Calculated properties

DFT-PBEsol run on Zn4Mo (Im-3m, cubic) finished: compression modulus = 66 GPa
HISS run on NiMn2Pt6Fe3 (C2/m, monoclinic) (remark: not the ground state; doubtful: the cell isn't fully relaxed) finished: mean density of states in a window of roughly ±0.4 eV centred on EF = 0.215 states/eV per atom, spin polarization around the Fermi energy = -12.45 %, largest local spin magnetic moment μ_spin = 4.417 μ_B, alloy formation enthalpy from the Cmmm parent compounds FePt2Ni and FePt2Mn = -20.12 meV/atom